Simulation summary

formula; space group; theory; net magnetization [μ_B/atom]
orthorhombic Zn2PaPuO8 (zinc protactinium plutonium oxide); Cmmm, orthorhombic; r2SCAN; 0.08
Y12Co5Te; Immm; r2SCAN; 0.11
tetragonal Rh-Pt-Au compound RhPt6Au; P4/mmm, tetragonal; r2SCAN; 0.42
Sc3VC4; Immm; r2SCAN; 0.00
monoclinic CrFe2GaN (chromium iron gallium nitride); C2/m, monoclinic; r2SCAN; 0.00
tetragonal Ta3Mn3N (tantalum manganese nitride); I4_1md, tetragonal; r2SCAN; 0.38
tetragonal Sr2CrWO6 (strontium chromium tungsten oxide); I4/mmm, tetragonal; r2SCAN+U; 0.00
tetragonal Ti5GeSi2; I4/mcm, tetragonal; r2SCAN; 0.00